DFT results

With r2SCAN+rVV10, we obtain for Y4PI5 (C2/m) a reflectance (450 nm) of 17 %, a reflectance (550 nm) of 33 %, a reflectance (633 nm) of 31 % and a reflectance (650 nm) of 32 %.

Calculations on Ti4SnBiN2 (P-6m2) with r²SCAN yield a reflectance (450 nm) of 51 %, a reflectance (550 nm) of 51 %, a reflectance (633 nm) of 56 % and a reflectance (650 nm) of 56 %.

With r²SCAN, we obtain for Zr3Ir2AuZn3 (P-62m) a reflectance (450 nm) of 54 %, a reflectance (550 nm) of 56 %, a reflectance (633 nm) of 54 % and a reflectance (650 nm) of 53 %.

With r2SCAN+rVV10, we obtain for Y5Te5S2 (C2/m) a reflectance (450 nm) of 33 %, a reflectance (550 nm) of 27 %, a reflectance (633 nm) of 24 % and a reflectance (650 nm) of 24 %.

Calculations on Zr8C2N (C2/m) with r²SCAN yield a reflectance (450 nm) of 47 %, a reflectance (550 nm) of 48 %, a reflectance (633 nm) of 49 % and a reflectance (650 nm) of 49 %.

Calculations on Sc2RhAu6 (C2/m) with r²SCAN yield a reflectance (450 nm) of 50 %, a reflectance (550 nm) of 56 %, a reflectance (633 nm) of 54 % and a reflectance (650 nm) of 53 %.

With r²SCAN, we obtain for SrLaGaGe (Amm2) a reflectance (450 nm) of 48 %, a reflectance (550 nm) of 46 %, a reflectance (633 nm) of 43 % and a reflectance (650 nm) of 43 %.

With r2SCAN+rVV10, we obtain for SrIn2As (Amm2) a reflectance (450 nm) of 55 %, a reflectance (550 nm) of 52 %, a reflectance (633 nm) of 51 % and a reflectance (650 nm) of 51 %.

Calculations on Rh4GeAs3 (Pm) with r²SCAN yield a reflectance (450 nm) of 49 %, a reflectance (550 nm) of 52 %, a reflectance (633 nm) of 52 % and a reflectance (650 nm) of 51 %.

With r²SCAN, we obtain for Y3HfRu4 (P4/mmm) a reflectance (450 nm) of 37 %, a reflectance (550 nm) of 44 %, a reflectance (633 nm) of 49 % and a reflectance (650 nm) of 50 %.

Calculations on Ca2AgAu3Al4 (P-4m2) with r²SCAN yield a reflectance (450 nm) of 64 %, a reflectance (550 nm) of 62 %, a reflectance (633 nm) of 69 % and a reflectance (650 nm) of 70 %.

Calculations on Ba2CuAs2 (C2/m) with r2SCAN+rVV10 yield a reflectance (450 nm) of 40 %, a reflectance (550 nm) of 39 %, a reflectance (633 nm) of 40 % and a reflectance (650 nm) of 40 %.

With r²SCAN, we obtain for SrAu10Sn (Pmmm) a reflectance (450 nm) of 51 %, a reflectance (550 nm) of 55 %, a reflectance (633 nm) of 64 % and a reflectance (650 nm) of 66 %.

Calculations on CaCu6Ga6 (Immm) with r²SCAN yield a reflectance (450 nm) of 65 %, a reflectance (550 nm) of 67 %, a reflectance (633 nm) of 66 % and a reflectance (650 nm) of 66 %.

Calculations on Mg15Ag (P-6m2) with r²SCAN yield a reflectance (450 nm) of 91 %, a reflectance (550 nm) of 91 %, a reflectance (633 nm) of 91 % and a reflectance (650 nm) of 91 %.

With r²SCAN, we obtain for V2MoGe (P42/mmc) a reflectance (450 nm) of 58 %, a reflectance (550 nm) of 61 %, a reflectance (633 nm) of 61 % and a reflectance (650 nm) of 60 %.